Calculated properties

With PBEsol ΔSCF on r²SCAN+rVV10 geometries, we obtain for a C atom (in C4H12N2Sn; bonded to 3 H and N; C-N 1.46 Å; one of 3 alike) of the adsorbed product of the step O-Sn(NMe2)3* + H → O-Sn(NMe2)2* + HNMe2 (earlier: Sn(NMe2)4 binds at O-H and loses NMe2 as HNMe2) on α-cristobalite SiO2(101) slab with single (Q3) silanols at a coverage of 4.9 nm⁻² (coverage = 0.61/nm2) (remark: its lab check passed, but had no case like this; the product may have lower forms) a binding energy Eb of the carbon 1s level with respect to the vacuum level of the surface without adsorbates (calibrated to one measured line) of 291.35 eV.

Calculations on a C atom (in C2F3O2; bonded to 2 O and C) of reacted CF3COOH (split into C2F3O2 (on Ir) and H (on O)) on Ir(111), with a quarter layer of O in fcc hollows (2×2) (coverage 0.98 per nm²) with PBEsol ΔSCF on r²SCAN+rVV10 geometries (remark: its lab check passed, but had no case like this; other products may be lower) yield a C 1s core-electron binding energy (CEBE) from EF on a scale anchored to one measured line of 287.31 eV.

Calculations on a C atom (in C3H9Si; bonded to 3 H and Si) of reacted SiMe3Cl (split into C3H9Si (on Ru) and Cl (on Ru)) on pristine Ru(0001) (coverage = 0.99/nm2) with RPBE ΔSCF on r²SCAN+rVV10 geometries (remark: its lab check passed, but had no case like this; other products may be lower) yield a C 1s core-electron binding energy (CEBE) from EF on a scale anchored to one measured line of 283.59 eV.

Calculations on a C atom (bonded to 3 H and N; one of 2 alike) of intact adsorbed SiH3(NMe2) on amorphous InGaZnO4 surface at a coverage of 6.9 OH per nm² (coverage = 0.86/nm2) with PBEsol ΔSCF on r²SCAN+rVV10 geometries (remark: its lab check passed, but had no case like this; one small patch, and a learned potential made the glass; the surface is metastable, as it has a lower form; partly dissociated, with a bond stretched by over 18%) yield a binding energy Eb of the carbon 1s level with respect to the vacuum level of the surface without adsorbates (calibrated to one measured line) of 290.43 eV.

With HSE06 ΔSCF on r²SCAN+rVV10 geometries, we obtain for a C atom (bonded to 3 H and In; one of 3 alike) of intact adsorbed InMe3 on hydroxylated α-Al2O3(0001), with 15.3 bridging OH per nm² (coverage 0.73 per nm²) (remark: its lab check passed, but had no case like this) a binding energy Eb of the carbon 1s level with respect to the vacuum level of the surface without adsorbates (calibrated to one measured line) of 287.95 eV.

With RPBE ΔSCF on r²SCAN+rVV10 geometries, we obtain for a C atom (bonded to 3 C and Ru; C-C 1.41 to 1.50 Å, C-Ru 2.20 Å; one of 2 alike) of intact adsorbed (2,4-dimethylpentadienyl)(ethylcyclopentadienyl)ruthenium on pristine Mo(110) (coverage = 0.89/nm2) (remark: its lab check passed, but had no case like this; partly dissociated, with a bond stretched by over 18%) a C 1s core-electron binding energy (CEBE) from EF on a scale anchored to one measured line of 284.83 eV.

Calculations on a C atom (in C8H25N4Sn; bonded to 3 H and N; one of 8 alike) of reacted Sn(NMe2)4 (turned into C8H25N4Sn (with H from the slab, on Hf and O)) on OH-terminated m-HfO2(-111) (terminal OH: 2.3 nm⁻², bridging OH: 2.3 nm⁻²) (coverage = 0.76/nm2) with PBEsol ΔSCF on r²SCAN+rVV10 geometries (remark: its lab check passed, but had no case like this; other products may be lower) yield a binding energy Eb of the carbon 1s level with respect to the vacuum level of the surface without adsorbates (calibrated to one measured line) of 290.49 eV.

Calculations on a C atom (bonded to H, 2 C and Mg; one of 10 alike) of intact adsorbed MgCp2 on (2×1)-reconstructed Si(100) surface with one Si–OH and one Si–H per dimer, all Si–OH on the same side of the row (coverage = 0.85/nm2) with HSE06 ΔSCF on r²SCAN+rVV10 geometries (remark: its lab check passed, but had no case like this) yield a binding energy Eb of the carbon 1s level with respect to the vacuum level of the surface without adsorbates (calibrated to one measured line) of 288.26 eV.

With RPBE ΔSCF on r²SCAN+rVV10 geometries, we obtain for a C atom (bonded to 2 H, N and C; one of 2 alike) of gaseous bis(1-dimethylamino-2-methyl-2-propoxo)tin (Sn(dmamp)2) (gas phase, single molecule) a C 1s binding energy (referenced to the vacuum level, calibrated to one measured line) of 290.63 eV and a ΔBE(C 1s) vs. gas-phase CH4 (reference C bonded to 4 H) of -0.21 eV.

Calculations on a C atom (bonded to H, 2 C and Ru; C-C 1.42 to 1.47 Å, C-Ru 2.17 Å) of intact adsorbed Ru(EtCp)2 on bare W(110) (coverage 0.88 per nm²) with RPBE ΔSCF on r²SCAN+rVV10 geometries (remark: its lab check passed, but had no case like this; partly dissociated, with a bond stretched by over 18%) yield a C 1s core-electron binding energy (CEBE) from EF on a scale anchored to one measured line of 284.21 eV.

Calculations on a C atom (in C4F5; bonded to 2 F and C) of reacted hexafluorobutadiene (split into C4F5 (on Ni and Si) and F (on Si)) on clean NiSi(010) (Pnma setting, b the shortest axis) (coverage = 0.89/nm2) with r²SCAN ΔSCF on r²SCAN+rVV10 geometries (remark: its lab check passed, but had no case like this; the thin slab distorts; the surface is metastable, as it has a lower form; other products may be lower) yield a C 1s core-electron binding energy (CEBE) from EF on a scale anchored to one measured line of 287.35 eV.

Calculations on a C atom (in C6H6N; bonded to H and 2 C; C-C 1.38 to 1.40 Å; one of 2 alike) of the adsorbed product of the step OH* + aniline → NHPh* + H2O on bixbyite-phase Y2O3(111) after hydroxylation, with 3.1 OH/nm² in bridging positions (coverage = 0.52/nm2) with PBEsol ΔSCF on r²SCAN+rVV10 geometries (remark: its lab check passed, but had no case like this; the product may have lower forms) yield a binding energy Eb of the carbon 1s level with respect to the vacuum level of the surface without adsorbates (calibrated to one measured line) of 288.94 eV.

Calculations on a C atom (bonded to 2 H and C, and to Rh of the surface; one of 2 alike) of intact adsorbed C2H4 on pristine Rh(111) (coverage = 1.01/nm2) with PBEsol ΔSCF on r²SCAN+rVV10 geometries yield a C 1s core-electron binding energy (CEBE) from EF on a scale anchored to one measured line of 283.81 eV.

With PBEsol ΔSCF on r²SCAN+rVV10 geometries, we obtain for a C atom (bonded to 2 H, C and S) of intact adsorbed EtSH on pristine Al(111) (coverage = 0.91/nm2) (remark: its lab check passed, but had no case like this) a C 1s core-electron binding energy (CEBE) from EF on a scale anchored to one measured line of 285.82 eV.

Calculations on a C atom (bonded to 3 H and C; one of 9 alike) of gaseous tris(tert-butoxy)(hydroxy)silane (Si(OH)(OtBu)3) (gas phase, single molecule) with PBEsol ΔSCF on r²SCAN+rVV10 geometries yield a C 1s binding energy (referenced to the vacuum level, calibrated to one measured line) of 290.20 eV and a ΔBE(C 1s) vs. gas-phase CH4 (reference C bonded to 4 H) of -0.64 eV.

With r²SCAN ΔSCF on r²SCAN+rVV10 geometries, we obtain for a C atom (in C4H4S; bonded to H and 2 C, and to Al and Ru of the surface) of reacted thiophene (rearranged) on bare (110) face of RuAl (coverage = 1.00/nm2) (remark: its lab check passed, but had no case like this; other products may be lower) a C 1s core-electron binding energy (CEBE) from EF on a scale anchored to one measured line of 284.53 eV.